Simulation summary

r²SCAN+rVV10 run on Ir(001) on LaScO3(100) (orthorhombic perovskite structure) (remark: this method failed a lab check: a work of adhesion's change between two substrates) finished: interfacial cleavage energy = 2.14 J/m2, Wad (capped at 2γ_metal) = 2.14 J/m2, θc = 113 °
r²SCAN+rVV10 run on P6₃mc GaN(101̄0) covered by Pnma GdGaO₃(110) finished: work of separation (WoS) = 2.00 J/m2, shortest interatomic distance across the interface = 1.88 Å, interface dipole potential step ΔV = -0.450 eV
r²SCAN+rVV10 run on P3₁21 Se(101̄0) covered by P3̄m1 BaMg₂P₂(0001) finished: work of separation (WoS) = 0.563 J/m2, shortest interatomic distance across the interface = 2.34 Å, interface dipole potential step ΔV = -0.904 eV
r²SCAN+rVV10 run on P4/nmm SnO(001) covered by Pm3̄m KMgF₃(100) finished: work of separation (WoS) = 0.313 J/m2, shortest interatomic distance across the interface = 3.32 Å, interface dipole potential step ΔV = 0.627 eV
r²SCAN+rVV10 run on F4̄3m GaP(110) covered by Pna2₁ MgSiN₂(010) finished: work of separation (WoS) = 1.19 J/m2, shortest interatomic distance across the interface = 1.81 Å, interface dipole potential step ΔV = -0.780 eV
r²SCAN+rVV10 run on Fm3̄m PbS(110) covered by I4̄2d AgInS₂(101) finished: work of separation (WoS) = 0.634 J/m2, shortest interatomic distance across the interface = 2.48 Å, interface dipole potential step ΔV = 1.47 eV
r²SCAN+rVV10 run on C2/c Y2GeO5(110) on Fd-3m C(100) finished: work of separation (WoS) = 1.93 J/m2, shortest interatomic distance across the interface = 1.39 Å, interface dipole potential step ΔV = -1.59 eV
r²SCAN+rVV10 run on Fm-3m HoTe(100) on Pm-3m BaZrO3(100) (remark: this method failed a lab check: work of separation) finished: work of separation (WoS) = 0.907 J/m2
r²SCAN+rVV10 run on P4₂/mnm SnO₂(110) covered by Pm3̄m NbIr₃(110) (remark: this method failed a lab check: work of separation) finished: work of separation (WoS) = 2.08 J/m2
r²SCAN+rVV10 run on Fm3̄m Ba₂MgWO₆(100) covered by Pm3̄m SrTiO₃(100) finished: work of separation (WoS) = 2.89 J/m2, shortest interatomic distance across the interface = 1.87 Å, interface dipole potential step ΔV = 2.48 eV
r²SCAN+rVV10 run on Fm-3m BaF2(111) on R-3c Ga2O3(0001) finished: work of separation (WoS) = 0.821 J/m2, shortest interatomic distance across the interface = 1.95 Å, interface dipole potential step ΔV = -1.27 eV
r²SCAN+rVV10 run on Pnma Pt₂Ge₃(100) covered by Im3̄m W(110) finished: work of separation (WoS) = 4.03 J/m2, shortest interatomic distance across the interface = 2.49 Å, Φ(W) − Φ(Pt₂Ge₃) = 0.261 eV